Calculated properties

## Sc3Mn2PdGe3 (space group Amm2), (010) slab, 11.3 Å film
hybrid DFT (HSE06) results
remark: not the ground state; doubtful
work function φ: 3.49 eV

## Pb3Zn2S2Te3 (space group Cm)
HISS+SOC results
theoretical lowest direct band-gap energy E_dir: 1.268 eV